Within r²SCAN+rVV10, layered hexagonal (held flat) AlN with Sr on 8.33% of the cation sites and Zr on 8.33% of the cation sites (stress-free, one quasi-random Al40Sr4Zr4N48 cell) is found to have a cell volume normalized per cation site of 21.88 Å3 and a c/a of 1.277.
An ordered monolayer of the sulfonic acid C8H18O3S (R-SO3H → RSO3* + H*, R = octyl, H* on a surface anion) on pristine (10-10) face of AlN (molecules packed at 3.24 per nm², 1 to a cell) was studied in r²SCAN+rVV10 on rev-vdW-DF2 geometries (remark: not checked against measurements), where its ΔE_rxn per molecule (vs uncoated surface + gas, negative if favourable) equals -5.87 eV.
Within LAK on r²SCAN geometries, a Ga atom (bonded to 4 O at 1.82 to 1.87 Å) in a-In–Ga–Zn–O with cation ratio In:Ga:Zn = 2:3:1 (sample 4, generated by quenching, no defect introduced) (remark: such values missed their lab check; a learned potential made the glass) is found to have a ⁷¹Ga quadrupole coupling constant (C_Q) of 16.0 MHz.
An In atom (bonded to 5 O; 3.46 Å from the defect) at interstitial H (charge -1; as H on metal; nearest metals Zn at 1.7 Å, Zn at 1.8 Å, Zn at 2.4 Å, Zn at 3.0 Å and Zn at 3.3 Å) in amorphous InZnO_x (In/Zn = 1/3) was studied in LAK on r²SCAN geometries (remark: such values missed their lab check, which had only other elements; a learned potential made the glass; it may ionize in a larger cell; usually not the lowest form at this charge), where its C_Q(¹¹⁵In) equals 146 MHz.
gaseous PH(NMe2) (name: (dimethylamido)hydridophosphorus) was studied in binary-encounter-Bethe (BEB) theory on G0W0 levels//ωB97X-D3(BJ) (remark: not checked against measurements), where its total EI cross section (8 eV) equals 0.172 Å², its total EI cross section (10 eV) equals 0.538 Å², its total EI cross section (12 eV) equals 1.27 Å², its total EI cross section (15 eV) equals 2.60 Å², its total EI cross section (20 eV) equals 5.37 Å² and its total EI cross section (30 eV) equals 9.33 Å².
Within DD-RSH-CAM, interstitial Li in orthorhombic Sb2Se3 (Pnma) (remark: a lower state may be missing; the carriers may be the host's own; a further charge may be stable; this method missed its lab check) is found to have an only stable charge state q of 1 e.
Within PBEsol ΔSCF on r²SCAN geometries, an O atom (bonded to 3 Al at 1.83 to 1.91 Å; 4.1 Å into the amorphous Al2O3 from the electrode's outer plane) in a stack of amorphous Al2O3 between Pt(111) electrodes (remark: atoms' shifts narrowly missed their lab check; one small model of the interface; the shift's zero is unsure by a few tenths of an eV) is found to have an O 1s core-electron binding energy shift (ΔCEBE), zeroed at the mean for amorphous Al₂O₃ lying 3 to 5.5 Å from the metal of -0.60 eV, an O 1s core-level shift in the initial-state approximation with respect to the mean line in the amorphous Al₂O₃ between 3 and 5.5 Å from the metal of -0.46 eV and an electronic relaxation contribution to the O 1s BE shift vs. the average over oxygen atoms 3 to 5.5 Å from the metal in amorphous Al₂O₃ of -0.14 eV.
The bound He–vacancy pair, with the vacancy on the Ti site, in dititanium nitride (P4₂/mnm, no. 136) (He adjacent to 3 N) was studied in DFT-r2SCAN (remark: rough, from a coarse k-mesh), where its relaxation volume equals 0.6 Å3.
Within DFT-r2SCAN, diffusion of the pair of substitutional Ru and a vacancy on Al sites along the Σ5 (210)[001] symmetric tilt grain boundary in L12 Al3Sc (remark: not checked against measurements) is found to have an energy change on moving the defect from bulk Al₃Sc to the boundary (negative if energetically favourable) of -1.89 eV.
Within DFT-HSE06, Ga on Si's site next to interstitial F in 4H-SiC (P63mc) (4H polytype, charge -1, spin 1/2, on the hexagonal site of Si, about C1 symmetry) (remark: this charge is never the stable one) is found to have a net unpaired spin on all carbon atoms combined of 0.85 electrons, a net unpaired spin on all fluorine atoms combined of 0.06 electrons, a net unpaired spin on all gallium atoms combined of 0.04 electrons and a net unpaired spin on all silicon atoms combined of 0.04 electrons.
C replacing Ga near the interface of Si₃N₄ on the polar GaN surfaces (at a depth of 0.5 Å in GaN, measured from interface 1 between its Ga face (0001) and Si₃N₄) was studied in HISS (remark: one site in one model; one charge is only metastable; includes a wider rearrangement of the stack; the same calculation in HSE06 missed its lab check), where its trap energy ET − EV for the -1/-2 transition, with respect to the GaN valence band equals 4.37 eV, its trap energy ET − EV for the -1/-3 transition, with respect to the GaN valence band equals 4.44 eV and its trap energy ET − EV for the -2/-3 transition, with respect to the GaN valence band equals 4.51 eV.
the elementary step Hf(NH)Br₄* + H* → Hf(NH)Br₃* + HBr* on Hf/N-terminated HfN(100) was studied in harmonic transition-state theory on optB88-vdW//rev-vdW-DF2 (remark: the same calculation in rev-vdW-DF2 missed its lab check on barriers; a much lower path may exist; the path's real top is probably higher; only an estimate, as no saddle converged; a reactant or product has no intact minimum), where its log₁₀(k1/s⁻¹), forward step, per site with θ = 1 for each adsorbed reactant, T = 200 °C equals -12.4, its log₁₀(k1/s⁻¹), forward step, per site with θ = 1 for each adsorbed reactant, T = 300 °C equals -7.9 and its log₁₀(k1/s⁻¹), forward step, per site with θ = 1 for each adsorbed reactant, T = 400 °C equals -4.8.
Within DFT-HSE06, a threefold-coordinated Ge atom bonded to three Si atoms near the interface of strain-relaxed Si₀.₇₅Ge₀.₂₅(001) with SiO₂ (0.5 Å into the Si0.75Ge0.25 from interface 2, total charge 0, reaction: Ge• + NH3 → Ge-NH2 + H) (remark: one path at one site in one model; the bonds that change differ from those named; the released atom ends up bonded, not free; an end point may not be fully relaxed; not checked against measurements) is found to have an energy at the top of the minimum-energy path relative to the unreacted neutral dangling bond and isolated NH₃ of 1.82 eV.
Within PBEsol ΔSCF on r²SCAN+rVV10 geometries, a C atom (bonded to 2 H, C and P) of intact adsorbed BuPO3H2 on hydroxylated anatase TiO₂(001) at a terminal OH coverage of 4.7 nm⁻² (θ = 0.78 nm⁻²) (remark: its lab check passed, but had no case like this; the real surface's full reconstruction is left out) is found to have an EB(C 1s) (adsorbate-free surface E_vac = 0, calibrated to one experimental line) of 290.68 eV.
A C atom (bonded to 2 H and O, and to O of the surface) of intact adsorbed HCHO on bare, unpassivated (0001) surface of the α polymorph of Al₂O₃ (θ = 0.73 nm⁻²) was studied in r²SCAN on r²SCAN+rVV10 geometries, where its Q_Bader of C (ground state) equals 0.94 e, its Bader charge on C in the core-hole state, including the charge of the hole equals -0.11 e and its Bader electrons gained by the adsorbate upon core-hole creation (overestimates the charge transfer) equals 0.54.
Within DFT-PBEsol, Cu-for-Ir substitution at the metastable form of the commensurate interface of IrAl(110) with O-terminated low-quartz SiO₂(0001) (1 solute per 1.27 nm², 10:6 surface unit cell match, twist angle 0°, SiO₂ strain 1.4% and -0.6%) (remark: not checked against measurements; an idealized interface, with no sites tried inside the SiO2; the partner has distorted; the clean interface may be only metastable) is found to have a minimum segregation energy over all sites, relative to a substitutional site in bulk IrAl (negative if bound) of -2.07 eV.